DFT results

At the DFT (LDA) level, the perovskite phase of SrZrO₃ (biaxially strained (001) film, ε = 0%, Pnma structure, a_pc ≤ b_pc, single domain, clamped (constant strain), T = 0 K) (remark: not checked against measurements) shows a lowest eigenvalue of ε(0) of 31.5, a second-largest eigenvalue of the total (electronic + ionic) dielectric tensor of 32.9 and a largest principal zero-frequency dielectric constant of 36.1.
At the r2SCAN+rVV10 level, a free-standing ZrO₂ slab (parent phase: tetragonal P42/nmc, orientation: (110), cation layers: 8) (indexing cell: 3.6 × 3.6 × 5.2 Å, adsorbates: none) (remark: not checked against measurements; it may have no barrier to the lower form; only metastable) shows an average surface M–O_2c bond length of 2.04 angstrom, a mean Bader charge q_B of μ_2-O at the surface of -1.27 e, an average surface M–O_4c bond length of 2.26 angstrom and a mean Bader charge q_B of μ_4-O at the surface of -1.35 e.
At the rev-vdW-DF2 level, the reaction NH3* → NH2* + H* on Ru(0001) precovered with 1.3 chd per nm² (1.59 nm² cell, chd: 1,3-cyclohexadiene) (remark: not checked against measurements; the search may have missed a lower arrangement of the layer) shows a Δ_rE for separately adsorbed species of -0.22 eV.
At the r2SCAN+rVV10 with HSE06 band edges level, interstitial aluminum (Alᵢ) in zinc telluride (ZnTe) (optimal growth conditions for doping, Al at 0 eV on a chemical-potential scale where the pure element is 0) (remark: a lower state may be missing; the guest may have taken a host atom's site; not checked against measurements) shows a defect formation energy ΔH_D,q (q = +2, E_F = E_V) of 0.66 eV, a defect formation energy ΔH_D,q (q = +1, E_F = E_V) of 1.23 eV and a midgap formation energy of 2.39 eV.
According to DFT (PBEsol), B2 Mg₀.₅Hg₀.₅ (DFT-r2SCAN optimised crystal structure) has a resistivity–mean free path product, constant-λ approximation of 7.79 ×10⁻¹⁶ Ω m².
At the RPBE level, the fcc Ir(111) / about 10 Å of melt-quenched W2C / fcc Ir(111) junction (the lowest in energy of 3 small samples, listed from the bottom up, close-packed rows parallel, the two leads aligned) (remark: the same calculation in r2SCAN missed its lab check; a learned potential made the glass) shows a rigid work of separation at the weakest rigid cut of 3.37 J/m², a relaxed separation work at the cut weakest under rigid separation of 3.21 J/m², a rigid-cut work of separation, lower Ir/W₂C of 5.25 J/m² and a rigid W_sep between the W₂C and the upper Ir of 5.23 J/m².
According to HISS, interstitial hydrogen (Hᵢ) in germanium (Ge) (μ_tot(q = 0) = 1 μB, μ_tot(q = -1) = 0 μB, q = 0 in a metastable atomic configuration) (remark: one charge is never the lowest (negative U); such barriers missed their lab check, and real ones can be far lower) has a Marcus barrier height for electron trapping at the defect with charge 0 of 0.56 eV and a Marcus activation energy for hole capture by the defect in charge state -1 of 0.00 eV.
At the PBE0-D3(BJ) level, the gas-phase reaction SiH3I → SiH2 + HI shows a ΔH(298 K) of reaction of 315.7 kJ/mol and an entropy change of the reaction at 298 K and 1 bar of 143 J/(mol K).